At the r²SCAN level, the (111) surface of Mg2Si (space group Fm-3m) (14.6 Å film) shows an avg. NN distance rNN of 2.712 Å, a film thickness measured between the outermost atomic centers of 12.41 Å and a closest atom–atom distance of 2.669 Å.